Calculated properties

At the HSE06 level, InScB2N4 (P3m1, No. 156) shows an E_onset (α = 10 μm⁻¹) of 4.103 eV, a 589 nm reflectivity of 18.23 %, a 589 nm refractive index of 2.490, an extinction coefficient at 589 nm of 0.000, a 193 nm refractive index of 2.555 and an extinction coefficient at 193 nm of 0.949.
At the PBEsol level, NaCuSe (Cmme, No. 67) shows an E_onset (α = 10 μm⁻¹) of 2.854 eV, a 589 nm reflectivity of 21.45 %, a 589 nm refractive index of 2.725, an extinction coefficient at 589 nm of 0.019, a 193 nm refractive index of 1.444 and an extinction coefficient at 193 nm of 1.430.
According to HSEsol, Rb3CoH6 (Fm-3m) (at 3 GPa) has an E_onset (α = 10 μm⁻¹) of 6.232 eV, a 589 nm reflectivity of 8.114 %, a 589 nm refractive index of 1.797, an extinction coefficient at 589 nm of 0.000, a 193 nm refractive index of 2.826 and an extinction coefficient at 193 nm of 0.255.
According to M05-2X, La2PbI2 (R-3m, No. 166) (biaxially strained by -0.5% in the (001) plane) has an E_onset (α = 10 μm⁻¹) of 2.971 eV, a 589 nm reflectivity of 22.95 %, a 589 nm refractive index of 2.839, an extinction coefficient at 589 nm of 0.000, a 193 nm refractive index of 2.524 and an extinction coefficient at 193 nm of 1.368.
At the revTPSS level, Cu2AlBS4 (C2, No. 5) shows an E_onset (α = 10 μm⁻¹) of 2.931 eV, a 589 nm reflectivity of 25.39 %, a 589 nm refractive index of 3.031, an extinction coefficient at 589 nm of 0.012, a 193 nm refractive index of 2.930 and an extinction coefficient at 193 nm of 1.506.
At the r2SCAN level, CuNbO3 (P2_1/c, No. 14) (biaxially strained by +1% in the (001) plane) shows an E_onset (α = 10 μm⁻¹) of 1.543 eV, a 589 nm reflectivity of 34.13 %, a 589 nm refractive index of 3.084, an extinction coefficient at 589 nm of 1.432, a 193 nm refractive index of 1.994 and an extinction coefficient at 193 nm of 1.458.
According to r²SCAN+rVV10, SnZnGe2O6 (R3, No. 146) has an E_onset (α = 10 μm⁻¹) of 3.543 eV, a 589 nm reflectivity of 12.19 %, a 589 nm refractive index of 2.073, an extinction coefficient at 589 nm of 0.000, a 193 nm refractive index of 2.016 and an extinction coefficient at 193 nm of 0.650.
According to HSE06, TiHf3S6Se2 (R-3m, No. 166) has an E_onset (α = 10 μm⁻¹) of 2.170 eV, a 589 nm reflectivity of 32.69 %, a 589 nm refractive index of 3.625, an extinction coefficient at 589 nm of 0.392, a 193 nm refractive index of 2.211 and an extinction coefficient at 193 nm of 1.823.